A Sb substitutional on Ta (SbTa) in Mo1 S4 Ta1 (P-3m1) (1 of 6 replaced) was studied in PBE+D3(BJ), where its lattice constant a equals 3.251 Å, its lattice constant c equals 24.04 Å, its mean distance from the doped site to its 6 nearest neighbours equals 2.621 Å and its change in volume per atom equals 1.468 %. defect chalcopyrite CdGa2Te4 was studied in PBE, where its lattice constant a equals 6.252 Å and its lattice constant c equals 12.00 Å. As measured, it has a = 6.093, c = 11.81 Å (thiogallate). Au3 Pd1 (C2/m) was studied in PBE, where its lattice constant a equals 9.565 Å, its lattice constant b equals 2.966 Å, its lattice constant c equals 9.907 Å, its density equals 16.80 g/cm³, its mean distance to the nearest neighbour equals 2.863 Å and its β of the conventional cell equals 101.1 °. Within PBEsol, LiAsSe2 (C2/m) is found to have a lattice constant a of 7.696 Å, a lattice constant b of 7.681 Å, a lattice constant c of 5.569 Å, a density of 4.847 g/cm³, a mean distance to the nearest neighbour of 2.489 Å and a β of the conventional cell of 93.33 °.